Calculations on a surface Co atom (bonded to H and 9 Co; level with the adsorbate-free surface's top heavy atom; one of 4 alike) beside reacted SiH3(NiPr2) (split into C6H15NSi (on Co) and 2 × H (on Co)) on bare (0001)-oriented cobalt surface (adsorbed at a surface density of 1.19 × 10¹⁴ per cm²) with PBEsol ΔSCF on r2SCAN+rVV10 geometries (remark: its lab check passed, but had no case like this; other products may be lower; about the mean of a spin-split line) yield an E_B(Co 2p3/2) − E_B(substrate Co 2p3/2) of -0.12 eV. Calculations on a surface Co atom (bonded to 7 Si, and to Zr of the adsorbate; 0.6 Å below the adsorbate-free surface's top heavy atom; one of 3 alike) beside intact adsorbed Zr(NEtMe)4 on pristine CoSi2(111) terminated by a complete Si–Co–Si triple layer (adsorbed at a surface density of 0.91 × 10¹⁴ per cm²) with PBEsol ΔSCF on r2SCAN+rVV10 geometries (remark: its lab check passed, but had no case like this) yield an E_B(Co 2p3/2) − E_B(substrate Co 2p3/2) of -0.15 eV.